Calculated properties

1. hexagonal OsHfGe (space group P-62m), cell and coordinates from the r²SCAN meta-GGA: r2SCAN Fermi velocity averaged over the Fermi surface 5.64 ×10⁵ m/s
2. tetragonal Ni16La7 (space group I-42m), cell and coordinates from the r²SCAN meta-GGA: r2SCAN Fermi velocity averaged over the Fermi surface 1.90 ×10⁵ m/s